Computed values

Crystal & System & Method & Remark & Result \\
\hline
amorphous In-Ga-Zn oxide (In:Ga:Zn = 10:1:1) & O atom (bonded to 4 In; 2.96 Å from the defect) at interstitial H (charge +1; as a hydroxyl; nearest metals Zn at 2.5 Å, In at 2.8 Å, In at 2.9 Å, In at 3.0 Å and In at 3.0 Å) & LAK on r2SCAN geometries & such values missed their lab check; a learned potential made the glass; the structure isn't a minimum in HSE06; includes a lasting rearrangement of the glass & ¹⁷O quadrupolar coupling constant C_Q -2.41 MHz \\
amorphous Ga-Zn mixed oxide with a molar Ga-to-Zn ratio of 1:2 & O atom (bonded to 2 Ga and 1 Zn; 3.84 Å from the defect) at interstitial H (charge +1; as a hydroxyl; nearest metals Zn at 2.3 Å, Zn at 2.4 Å, Ga at 2.5 Å, Zn at 2.8 Å and Zn at 3.0 Å) & LAK on r2SCAN geometries & such values missed their lab check; a learned potential made the glass & ¹⁷O quadrupolar coupling constant C_Q 4.82 MHz \\
In-Ga-Zn oxide (amorphous, 3:2:1 metal atomic ratio) & O atom (bonded to 3 In and 1 Zn; 3.24 Å from the defect) at an O vacancy holding one H (charge +1; as H on metal; the missing O was bonded to 1 In, 1 Ga and 1 Zn; nearest metals Ga at 1.8 Å, Zn at 1.9 Å, In at 2.3 Å, Ga at 3.2 Å and Ga at 3.5 Å) & LAK on r2SCAN geometries & such values missed their lab check; a learned potential made the glass & ¹⁷O quadrupolar coupling constant C_Q 2.85 MHz \\
In-Ga-Zn oxide (amorphous, 3:1:2 metal atomic ratio) & O atom (bonded to 2 In, 1 Ga and 1 Zn; 3.53 Å from the defect) at an O vacancy holding one H (charge -1; as H on metal; the missing O was bonded to 3 In and 1 Ga; nearest metals In at 2.0 Å, Ga at 2.1 Å, In at 2.2 Å, In at 2.2 Å and Zn at 3.3 Å) & LAK on r2SCAN geometries & such values missed their lab check; a learned potential made the glass; it may ionize in a larger cell; metals trap two of the electrons, and in HSE06 such forms are almost never as stable as charge +1 & ¹⁷O quadrupolar coupling constant C_Q -1.17 MHz \\
amorphous Ga-Zn mixed oxide with a molar Ga-to-Zn ratio of 2:1 & O atom (bonded to 1 Ga and 2 Zn; 2.83 Å from the defect) at an O vacancy (charge +2; the missing O was bonded to 2 Ga and 1 Zn; nearest metals Zn at 1.9 Å, Ga at 1.9 Å, Ga at 3.0 Å, Zn at 3.3 Å and Ga at 3.5 Å) & HSE06 on r2SCAN geometries & such values missed their lab check; a learned potential made the glass & ¹⁷O quadrupolar coupling constant C_Q 5.64 MHz \\
In-Ga-Zn oxide (amorphous, 2:1:1 metal atomic ratio) & O atom (bonded to 1 In and 2 Ga at 1.82 to 2.11 Å), defect-free, melt-quenched sample 8 & r²SCAN & such values missed their lab check; a learned potential made the glass & ¹⁷O quadrupolar coupling constant C_Q 6.13 MHz; asymmetry η$_{Q}$ of the quadrupole coupling tensor 0.28 \\
amorphous Ga-Zn mixed oxide with a molar Ga-to-Zn ratio of 1:5 & O atom (bonded to 1 Ga and 2 Zn; 3.34 Å from the defect) (the higher in coupling of 2 such) at interstitial H (charge +1; as a hydroxyl; nearest metals Zn at 2.4 Å, Ga at 2.5 Å, Zn at 2.6 Å, Zn at 2.6 Å and Zn at 2.8 Å) & HSE06 on r2SCAN geometries & such values missed their lab check; a learned potential made the glass; includes a lasting rearrangement of the glass & ¹⁷O quadrupolar coupling constant C_Q 5.09 MHz \\
amorphous In-Ga mixed oxide with a molar In-to-Ga ratio of 1:1 & O atom (bonded to 3 In and 1 Ga; 3.41 Å from the defect) at an O vacancy holding two H (charge +2; as one H on metal and a hydroxyl; the missing O was bonded to 2 In and 2 Ga; nearest metals Ga at 2.0 Å, In at 2.3 Å, Ga at 2.3 Å, In at 3.0 Å and In at 3.3 Å) & r²SCAN & such values missed their lab check; a learned potential made the glass & ¹⁷O quadrupolar coupling constant C_Q 2.24 MHz; asymmetry η$_{Q}$ of the quadrupole coupling tensor 0.64 \\
In-Ga-Zn oxide (amorphous, 2:1:3 metal atomic ratio) & O atom (bonded to 1 In and 2 Ga; 3.11 Å from the defect) at an O vacancy (charge +2; the missing O was bonded to 2 Ga and 1 Zn; nearest metals Ga at 1.4 Å, Zn at 2.2 Å, Ga at 2.5 Å, Zn at 2.7 Å and Zn at 2.8 Å) & HSE06 on r2SCAN geometries & such values missed their lab check; a learned potential made the glass; includes a lasting rearrangement of the glass & ¹⁷O quadrupolar coupling constant C_Q 4.93 MHz \\
In-Ga-Zn oxide (amorphous, 1:3:2 metal atomic ratio) & O atom (bonded to 2 In and 2 Zn; 3.76 Å from the defect) at interstitial H (charge -1; as a hydroxyl; nearest metals Zn at 2.6 Å, Zn at 2.7 Å, Ga at 2.7 Å, In at 2.8 Å and Ga at 2.9 Å) & LAK on r2SCAN geometries & such values missed their lab check; a learned potential made the glass; metals trap two of the electrons, and in HSE06 such forms are almost never as stable as charge +1 & ¹⁷O quadrupolar coupling constant C_Q -1.50 MHz \\
amorphous In-Ga mixed oxide with a molar In-to-Ga ratio of 2:1 & O atom (bonded to 2 In and 2 Ga; 3.34 Å from the defect) at an O vacancy (charge 0; the missing O was bonded to 1 In and 2 Ga; nearest metals In at 1.8 Å, Ga at 1.8 Å, Ga at 2.7 Å, Ga at 3.0 Å and In at 3.6 Å) & r²SCAN & such values missed their lab check; a learned potential made the glass; the structure isn't a minimum in HSE06; it may ionize in a larger cell & ¹⁷O quadrupolar coupling constant C_Q -1.16 MHz; asymmetry η$_{Q}$ of the quadrupole coupling tensor 0.69 \\
In-Ga-Zn oxide (amorphous, 2:3:1 metal atomic ratio) & O atom (bonded to 2 In and 2 Ga; to 2 In and 1 Ga without the defect; 3.69 Å from the defect) at interstitial H (charge -1; as a hydroxyl; nearest metals Ga at 2.4 Å, Ga at 2.5 Å, In at 2.6 Å, Ga at 2.8 Å and In at 3.2 Å) & LAK on r2SCAN geometries & such values missed their lab check; a learned potential made the glass; the structure isn't a minimum in HSE06; metals trap two of the electrons, and in HSE06 such forms are almost never as stable as charge +1; the sign means little, as η is near 1 & ¹⁷O quadrupolar coupling constant C_Q 2.89 MHz \\
In-Ga-Zn oxide (amorphous, 1:4:1 metal atomic ratio) & O atom (bonded to 1 In, 2 Ga and 1 Zn; 2.94 Å from the defect) at interstitial H (charge +1; as a hydroxyl; nearest metals Ga at 2.4 Å, Ga at 2.4 Å, Zn at 2.4 Å, Ga at 2.8 Å and Zn at 3.1 Å) & r²SCAN & such values missed their lab check; a learned potential made the glass; the sign means little, as η is near 1 & ¹⁷O quadrupolar coupling constant C_Q -1.27 MHz; asymmetry η$_{Q}$ of the quadrupole coupling tensor 0.96 \\
amorphous Ga-Zn mixed oxide with a molar Ga-to-Zn ratio of 1:1 & O atom (bonded to 2 Ga and 2 Zn at 1.84 to 2.20 Å), defect-free, melt-quenched sample 7 & r²SCAN & such values missed their lab check; a learned potential made the glass; the sign means little, as η is near 1 & ¹⁷O quadrupolar coupling constant C_Q 2.85 MHz; asymmetry η$_{Q}$ of the quadrupole coupling tensor 0.98 \\
amorphous Ga-Zn oxide (Ga:Zn = 5:1) & O atom (bonded to 3 Ga; 3.14 Å from the defect) at interstitial H (charge +1; as a hydroxyl; nearest metals Ga at 2.3 Å, Ga at 2.8 Å, Ga at 2.9 Å, Zn at 2.9 Å and Ga at 3.1 Å) & LAK on r2SCAN geometries & such values missed their lab check; a learned potential made the glass & ¹⁷O quadrupolar coupling constant C_Q 4.94 MHz \\
In-Ga-Zn oxide (amorphous, 1:1:2 metal atomic ratio) & O atom (bonded to 1 Ga and 2 Zn; 3.21 Å from the defect) at interstitial H (charge -1; as H on metal; nearest metals Ga at 1.6 Å, In at 2.2 Å, Zn at 2.6 Å, Zn at 2.7 Å and Ga at 3.6 Å) & r²SCAN & such values missed their lab check; a learned potential made the glass; usually not the lowest form at this charge; includes a lasting rearrangement of the glass & ¹⁷O quadrupolar coupling constant C_Q 4.58 MHz; asymmetry η$_{Q}$ of the quadrupole coupling tensor 0.69 \\
In-Ga-Zn oxide (amorphous, 1:3:6 metal atomic ratio) & O atom (bonded to 2 Ga and 1 Zn; 3.02 Å from the defect) at an O vacancy (charge +2; the missing O was bonded to 4 Zn; nearest metals Zn at 2.4 Å, Zn at 2.8 Å, Zn at 3.0 Å, Zn at 3.1 Å and Ga at 3.6 Å) & HSE06 on r2SCAN geometries & such values missed their lab check; a learned potential made the glass; includes a lasting rearrangement of the glass & ¹⁷O quadrupolar coupling constant C_Q 5.73 MHz \\
In-Ga-Zn oxide (amorphous, 3:1:1 metal atomic ratio) & O atom (bonded to 1 In and 2 Ga; 3.81 Å from the defect) at interstitial H (charge -1; as a hydroxyl; nearest metals Ga at 2.4 Å, In at 2.5 Å, In at 2.6 Å, Ga at 2.9 Å and In at 3.1 Å) & LAK on r2SCAN geometries & such values missed their lab check; a learned potential made the glass; it may ionize in a larger cell; metals trap two of the electrons, and in HSE06 such forms are almost never as stable as charge +1; includes a lasting rearrangement of the glass & ¹⁷O quadrupolar coupling constant C_Q 5.24 MHz \\
amorphous In-Zn oxide (In:Zn = 5:1) & O atom (bonded to 3 In; 1.88 Å from the defect) at interstitial H (charge +1; as a hydroxyl; nearest metals In at 2.6 Å, In at 2.8 Å, In at 2.9 Å, In at 2.9 Å and In at 3.1 Å) & HSE06 on r2SCAN geometries & such values missed their lab check; a learned potential made the glass & ¹⁷O quadrupolar coupling constant C_Q 4.27 MHz \\
amorphous In-Ga-Zn oxide (In:Ga:Zn = 5:1:6) & O atom (bonded to 2 In and 1 Zn at 1.90 to 2.17 Å), defect-free, quenched sample 5 & HSE06 on r2SCAN geometries & such values missed their lab check; a learned potential made the glass & ¹⁷O quadrupolar coupling constant C_Q 6.07 MHz \\
amorphous In-Ga mixed oxide with a molar In-to-Ga ratio of 1:5 & O atom (bonded to 1 In and 2 Ga; to 1 In and 3 Ga without the defect; 3.24 Å from the defect) at an O vacancy holding two H (charge 0; as two H on metals; the missing O was bonded to 3 Ga; nearest metals Ga at 2.0 Å, Ga at 2.1 Å, Ga at 2.5 Å, Ga at 3.4 Å and In at 3.5 Å) & HSE06 on r2SCAN geometries & such values missed their lab check; a learned potential made the glass & ¹⁷O quadrupolar coupling constant C_Q 4.25 MHz \\
amorphous In-Zn mixed oxide with a molar In-to-Zn ratio of 1:2 & O atom (bonded to 2 In and 1 Zn; 2.43 Å from the defect) at interstitial H (charge -1; as H on metal; nearest metals Zn at 1.6 Å, Zn at 1.9 Å, In at 2.2 Å, Zn at 3.0 Å and In at 3.4 Å) & r²SCAN & such values missed their lab check; a learned potential made the glass; usually not the lowest form at this charge & ¹⁷O quadrupolar coupling constant C_Q 4.67 MHz; asymmetry η$_{Q}$ of the quadrupole coupling tensor 0.49 \\
In-Ga-Zn oxide (amorphous, 1:2:1 metal atomic ratio) & O atom (bonded to 1 In and 2 Ga; 3.85 Å from the defect) at an O vacancy holding two H (charge 0; as two H on metals; the missing O was bonded to 1 In, 1 Ga and 1 Zn; nearest metals Zn at 1.8 Å, Ga at 2.1 Å, In at 2.6 Å, Ga at 3.1 Å and Ga at 3.2 Å) & HSE06 on r2SCAN geometries & such values missed their lab check; a learned potential made the glass & ¹⁷O quadrupolar coupling constant C_Q 5.94 MHz \\
amorphous In-Zn mixed oxide with a molar In-to-Zn ratio of 2:1 & O atom (bonded to 2 In and 2 Zn; 2.85 Å from the defect) at an O vacancy (charge +2; the missing O was bonded to 3 In and 1 Zn; nearest metals In at 2.3 Å, In at 2.3 Å, In at 2.6 Å, Zn at 2.7 Å and In at 3.3 Å) & LAK on r2SCAN geometries & such values missed their lab check; a learned potential made the glass; includes a lasting rearrangement of the glass & ¹⁷O quadrupolar coupling constant C_Q -1.76 MHz \\